Calculated properties

- hafnon (HfO4Si), lanthanum-on-hafnium substitution adjacent to silicon on the hafnium site, charge -2, spin 1/2, about C1 symmetry, nucleus: O with 2 Si at 1.64 to 1.71 Å and 1 La at 2.46 Å, 1.71 Å from the atom with the most spin: HSE PAW-sphere p spin population of the atom 0.025 electrons